First-principles data

WZ aluminum arsenide, ε_[0001] = +2%, uniaxial by AM05 -> m_h* (harmonic average over directions) 0.274 mₑ
C11H24Cl6Ga2Te2 [#2] by rev-vdW-DF2 -> m_h* (harmonic average over directions) 8.113 mₑ
Ga7N2P5 [#119], ε_[001] = +1.5%, uniaxial by GGA-PBEsol (remark: doubtful: the gap is so narrow that the bands may be inverted) -> m_h* (harmonic average over directions) 0.144 mₑ
KAsHf2O6 [#38], at 3 GPa by r²SCAN -> m_h* (harmonic average over directions) 1.851 mₑ
C6H16O14 [#2] by r²SCAN+D3(BJ) -> m_h* (harmonic average over directions) 1.778 mₑ
6H-zinc sulfide [#186], ε_[11-20] = -1.5%, uniaxial by r²SCAN -> m_h* (harmonic average over directions) 0.494 mₑ, E_strained − E_unstrained 1.329 meV/atom, uniaxial stress (tension positive) -1.450 GPa; vs experimental value: unstrained ZnS (phase not stated): hole mass 0.57 m_e (weighted average)
AlGaO3 [#15], -1.6% (001) biaxial strain by GGA-PBEsol -> m_h* (harmonic average over directions) 1.955 mₑ, E_strained − E_unstrained 5.750 meV/atom, mean in-plane stress σ_∥ (positive = tensile) -5.642 GPa
Y4Ag4Se3STe4 [Pm] by SG4 -> m_h* (harmonic average over directions) 0.810 mₑ
C6Br6 [#14] by r²SCAN+D4 (remark: doubtful) -> m_h* (harmonic average over directions) 1.582 mₑ
YAuOS [#67], +1% (001) biaxial strain by GLLB-SC -> m_h* (harmonic average over directions) 0.415 mₑ
Cs2SrCdSb2 [#115] by AK13 -> m_h* (harmonic average over directions) 0.929 mₑ
C6H4N2O [P21/c], at 2 GPa by mTASK (remark: doubtful) -> m_h* (harmonic average over directions) 3.848 mₑ